Simulation summary

When the (001) surface of tetragonal AgTe in P-421m, no. 113 is calculated with r²SCAN+D4, the E_vac − E_F is 4.6 eV. We ran r²SCAN+rVV10 on the (10-12) surface of trigonal Sc2Ta2W3Re2 in P-3m1, no. 164 and found that its E_vac − E_F is 3.8 eV. When the (10-11) surface of rhombohedral CaSnAs2 in R-3m, no. 166 is calculated with r²SCAN+rVV10, the E_vac − E_F is 3.5 eV. When the (001) surface of BaMg2Si2 in I4/mmm is calculated with r²SCAN, the E_vac − E_F is 2.5 eV. We ran r²SCAN on the (150) surface of orthorhombic Au3Al8 in Cmmm, no. 65 and found that its E_vac − E_F is 4.2 eV. When the (001) surface of monoclinic La3RhC4 in C2/m, no. 12 is calculated with r²SCAN, the E_vac − E_F is 2.3 eV. We ran r²SCAN on the (10-10) surface of Pt2Ga3 in P-3m1 and found that its E_vac − E_F is 4.5 eV. When the (120) surface of SrTa4C4 in I4/m is calculated with GGA-PBEsol, the E_vac − E_F is 3.2 eV. When the (11-20) surface of Nb3V2Ge3C in P63/mcm is calculated with r²SCAN+rVV10, the E_vac − E_F is 4.6 eV. We ran r²SCAN on the (131) surface of orthorhombic Sc2W5B7 in Cmcm, no. 63 and found that its E_vac − E_F is 4.4 eV. We ran r²SCAN+rVV10 on the (001) surface of monoclinic Ta3Te2 in C2/m, no. 12 and found that its E_vac − E_F is 4.7 eV. When the (30-1) surface of monoclinic Hf2Zr2N5H in C2, no. 5 is calculated with GGA-PBEsol, the E_vac − E_F is 2.6 eV. We ran r²SCAN on the (111) surface of orthorhombic Fe3GaB4 in Pmmm, no. 47 and found that its E_vac − E_F is 4.7 eV. When the (10-14) surface of rhombohedral Ra2P in R-3m, no. 166 is calculated with r²SCAN+D4, the E_vac − E_F is 2.2 eV. When the (10-17) surface of rhombohedral Ni5Ge3 in R-3m, no. 166 (spin polarisation off) is calculated with r²SCAN, the E_vac − E_F is 4.6 eV. We ran r²SCAN on the (0001) surface of hexagonal Sc2Co3Al in P63/mmc, no. 194 and found that its E_vac − E_F is 3.3 eV. When the (100) surface of Cu3O4 in C2/m is calculated with r²SCAN+U+rVV10, the E_vac − E_F is 6.5 eV. We ran r²SCAN on the (10-12) surface of Sc4Cu7Be in P-3m1 and found that its E_vac − E_F is 3.2 eV. We ran r²SCAN on the (100) surface of cubic RhIrP in Fm-3m, no. 225 and found that its E_vac − E_F is 5.0 eV. When the (111) surface of monoclinic MgWN2 in P21/m, no. 11 is calculated with r²SCAN, the E_vac − E_F is 3.0 eV. We ran r²SCAN on the (0001) surface of trigonal PbAl2S3 in P-3m1, no. 164 and found that its E_vac − E_F is 7.5 eV. We ran r²SCAN on the (31-2) surface of monoclinic Ti2GaAl4Ge in C2/m, no. 12 and found that its E_vac − E_F is 4.2 eV. When the (001) surface of tetragonal TiPd2 in I4/mmm, no. 139 is calculated with r²SCAN, the E_vac − E_F is 4.6 eV. When the (001) surface of tetragonal TaWCoPb in P4/nmm, no. 129 is calculated with r²SCAN, the E_vac − E_F is 4.4 eV.